Simulation summary

bare W(110) versus amorphous SiO2 with 4.1 OH per nm², initial uptake of methoxo(methyl)bis(methylcyclopentadienyl)hafnium after the inhibitor (dimethylamino)trimethylsilane (100 Pa; a layer with a one-molecule gap in each cell wherever it stays), precursor at 10 Pa / transition-state theory on rev-vdW-DF2//r2SCAN+rVV10 (no better than guessing on published processes) (remark: this method missed its lab check on sticking probabilities; first steps on ideal surfaces, not a film's selectivity; one patch of a glass that a learned potential made; the reference surface relaxed to a lower form; the slab has a lower form; this approach missed its lab check on selectivity; uptake on SiO2 may be too high; uptake on W(110) is rough) / log10 of the uptake rate on W(110) over that on SiO2 (150 °C): 9.3